Simulation summary

At the r2SCAN + harmonic transition-state theory level, interstitial H diffusion in cubic Ir [#225] (in H₂ at 1 bar, quantum tunnelling not included, treated as a dilute solid solution with no compound phases) (remark: this method missed its lab check on activation energies) shows a log10 of the permeability in atoms/(m s) (100 °C) of 0.1, a log10 of the permeability in atoms/(m s) (400 °C) of 8.7 and a log10 of the permeability in atoms/(m s) (800 °C) of 12.7.
According to r2SCAN + harmonic transition-state theory, interstitial O diffusion in hexagonal Pd₂Si [#189] (∥ [001] (fastest axis), P_H₂O = P_H₂ = 1 bar, dilute behavior assumed, formation of compound phases excluded) (remark: not checked against measurements; one saddle of the network is mostly a move of host atoms, with an assumed prefactor; reaching this path from the most stable site may cost more) has a log10 of the permeability in atoms/(m s) (100 °C) of -16.9, a log10 of the permeability in atoms/(m s) (400 °C) of -0.1 and a log10 of the permeability in atoms/(m s) (800 °C) of 7.8.